DFT results

Calculations on BaSnF6 (No. 148) with HSE yield a calculated band gap of 7.6 eV. Calculations on Y2NiGaSn5 (No. 38) with r²SCAN yield a calculated band gap of 0.0 eV. With HSE, we obtain for Ag2AlBSe4 (No. 82) a calculated band gap of 2.4 eV. With HSE, we obtain for A-type La2O3 a calculated band gap of 5.3 eV. Experimentally, it has a band gap of 6.0 eV. Calculations on Y3PdO (No. 63) with HSE yield a calculated band gap of 0.0 eV. Calculations on SrTa8O14 (No. 55) with HSE yield a calculated band gap of 1.1 eV. Calculations on monoclinic Ga2Se3 with DD-r²SCANH with spin-orbit coupling yield a calculated band gap of 2.4 eV. As measured, it has a band gap of 1.98 eV (β, 300 K, electrical). With HSE, we obtain for Mg2Ga2Se2S3 (No. 164) a calculated band gap of 2.5 eV. Calculations on KBiO2 (No. 15) with HSE yield a calculated band gap of 2.9 eV. Calculations on CaNdMgTaO6 (Pc) with HSE (remark: 4f levels left out) yield a calculated band gap of 6.0 eV. Calculations on YCu6O8Cl (Fm-3m) with HSE yield a calculated band gap of 0.0 eV. Calculations on gamma-Y2Si2O7 (P21/c) with G0W0 with spin-orbit coupling yield a calculated band gap of 7.8 eV.